Simulation summary

A neutral Pt monovacancy (V(Pt)) (next to 4 Ag and 8 Pt) in tetragonal ZrPt6Ag (No. 123) (simulation box of 32 atoms) was studied in r²SCAN, where its mean outward shift of the defect site's first shell of neighbours equals -0.038 Å and its largest shift of a host atom equals 0.144 Å.
the tetragonal IrNiSn4 (101) surface (No. 123) (7.2 Å thick film) was studied in PBEsol, where its surface energy equals 0.8 J/m².
Within HSE06, the (100) surface of AcOCl (P4/nmm) (4.2 Å film) is found to have a calculated smallest direct gap of 5.867 eV.
The (100) surface of Pt5Ag4 (I4/mmm) (8.5 Å film) was studied in HISS, where its density of states within about 0.2 eV of the Fermi level equals 0.421 states/eV per atom.
Within PBEsol, the tetragonal SrNiSi3 (100) surface (No. 107) (12.4 Å thick film) (remark: doubtful) is found to have a density of states within about 0.2 eV of the Fermi level of 0.345 states/eV per atom.
Vanadium replacing Mn in cubic MnFe2Al (No. 225) (on 1 of 8 sublattice sites) was studied in r²SCAN (remark: not the ground state; doubtful), where its substitution energy equals -0.7 eV.
Within r²SCAN, the (010) surface of SrZn2Al5 (Immm) (18.3 Å film) is found to have a surface energy of 0.9 J/m².
Within PBEsol, the orthorhombic RuNiCu (010) surface (No. 44) (7.2 Å thick film) is found to have a mean distance to the nearest neighbour of 2.478 Å, a distance between the film's outermost nuclei of 5.430 Å and a shortest distance between two atoms of 2.442 Å.
triclinic Ir8Te9S3 (No. 1) was studied in HSE06, where its calculated band gap equals 0.4 eV.
A neutral Au-on-Al antisite in Zr3Pt2AuAl3 (P31m) (54-atom cell) was studied in r²SCAN+SOC, where its density of states within about 0.4 eV of the Fermi level equals 0.508 states/eV per atom.
Sb replacing Mo (Sb(Mo)) (site 3 of 4) in triclinic TaMo4Se10 (No. 1) (on 1 of 8 sublattice sites) was studied in HSE06+D3(BJ), where its substitution energy equals 3.8 eV.
A neutral K monovacancy (V(K)) in hexagonal KCuTe (No. 187) (simulation box of 24 atoms) was studied in r²SCAN, where its mean outward shift of the defect site's first shell of neighbours equals -0.004 Å and its largest shift of a host atom equals 0.056 Å.